{"compound": "PtAu", "space_group": "P4/mmm", "method": "DFT (PBE)", "remark": "doubtful: it includes the strain energy of another functional's geometry", "mixing enthalpy (reference states: Pt and Au, both in space group Fm-3m) [meV atom⁻¹]": 77.77}